- zinc-blende GaSb (F$\bar{4}$3m), gallium vacancies, charge -3: r²SCAN (remark: a lower structure may have been missed; this charge state may not be the stable one) distance from the vacancy site to its 4 nearest Sb neighbors 2.32 Å